Crystal & Case & Functional & Remark & Result \\
\hline
the reaction Ru(CH2CHCHCH2)* + O* → Ru* + CH2CHCHCH2O* on Ru(10-11) & - & rev-vdW-DF2 & this method puts whole depositions too far uphill & reaction energy (each species adsorbed separately) 0.66 eV \\
Mo(110) with a terrace Cl density of 5.4 per nm² & etch step *MoO2 + *Cl → MoO2Cl(g) (the Mo is an adatom, and takes Cl from the terrace), 1.12 nm² cell & RPBE//r2SCAN+rVV10 & not checked against measurements; the initial surface has a lower form & reaction energy (to the adsorbed product in its lowest form found) -0.50 eV \\